Calculated properties

RPBE ΔSCF on r²SCAN+rVV10 geometries predicts that a W atom (in Cl4W; bonded to 4 Cl, and to Si and Ni of the surface) of reacted WCl5 (split into Cl4W (on Ni and Si) and Cl (on Si)) on clean (010) face of orthorhombic NiSi (Pnma, shortest axis b) (0.89 nm⁻² coverage) (remark: not checked against measurements; the thin slab distorts; the surface is metastable, as it has a lower form; other products may be lower; about the mean of a spin-split line; less sure for a transition metal in a compound) has a shift in W 4f7/2 core ionisation energy (binding energy plus adsorbate-free surface work function) relative to tungsten attached to 6 F in WF6 gas of -8.76 eV. HSE06 ΔSCF on r²SCAN+rVV10 geometries predicts that a W atom (in F4W; bonded to 4 F, and to 3 O of the surface) of the adsorbed product of the step O-H* + O-WF5* → (O)2WF4* + HF (earlier: WF6 binds at O-H and loses F as HF) on hydroxylated α-Al2O3(0001), with 15.3 bridging OH per nm² (coverage 0.73 per nm²) (remark: not checked against measurements; the product may have lower forms; less sure, as electrons probably drifted into a level that the hole pulls down; less sure for a transition metal in a compound) has a W 4f7/2 BE shift from W with 6 bonded F neighbors in WF6 vapor of -5.23 eV.